First-principles data

[r2SCAN+rVV10] dimer-reconstructed Si(100)-(2×1) surface with each dimer atom capped by one H, etch step (*O)(*Si)(*SiH)SiH + H(g) → (*O)(*Si)SiH2 + *SiH• (H• breaking the Si-Si dimer bond; O inserted in one of its back bonds), in-plane supercell area: 1.18 nm2: zero-point correction to the reaction energy (from the separated reactants to the product) = 0.18 eV